We ran revTPSS on Ge1 Hf1 Si1 W1 in P21/m and found that its mean density of states in a window of roughly ±0.2 eV centred on E_F is 0.432 states/eV per atom.